Calculated properties

[PBE] Na₂CuF₄ (space group P2₁/c, monoclinic): density = 3.38 g/cm³, energy above competing phases = -13 meV/atom, cohesive energy = 3.71 eV/atom
[r2SCAN] Ca₃Ga₂As₄ (space group C2/c, monoclinic): density = 4.25 g/cm³, energy above competing phases = 11 meV/atom, cohesive energy = 3.63 eV/atom
[PBE] ZrCrSi (space group P4/nmm, tetragonal): density = 5.91 g/cm³, cohesive energy = 5.56 eV/atom, states at Fermi level = 0.84 per eV per atom
[r2SCAN+U] BaCo₂ThO₆ (space group P2₁/m, monoclinic): density = 8.26 g/cm³